Zr8Ir3Rh3Co2 (Cm) was studied in PBEsol, where its N(E) within ~0.4 eV of EF equals 0.660 states/eV per atom, its frequency of the highest optical mode at Γ in the computed cell equals 233.2 cm^-1 and its E_mix (ref. Zr4Rh3Co and Zr4Ir3Co, both Pm) equals -9.107 meV/atom. A lithium substitutional on gold (Li_Au) in tetragonal ZrAu (P4/mmm, #123) (1 of 16 replaced) was studied in r²SCAN, where its N(E) within ~0.4 eV of EF equals 0.964 states/eV per atom. Ni3Au2In2 (R-3m) was studied in HISS, where its N(E) within ~0.4 eV of EF equals 0.354 states/eV per atom. Within r²SCAN, cubic PdRh2Se4 (Fd-3m, #227) is found to have a N(E) within ~0.4 eV of EF of 0.523 states/eV per atom.